DFT results

cuprite (Cu2O), complex of Cl on the O site and Cl on the O site, charge 0, atom: Cu with 1 O at 2.03 Å, 1 Cl at 2.22 Å and 4 Cu at 2.41 to 2.49 Å, part of the defect | HSE06 ΔSCF on r2SCAN geometries (remark: such values missed their lab check, which had only other elements) | core-level Cu 2p binding-energy shift (relative to the perfect crystal) 0.16 eV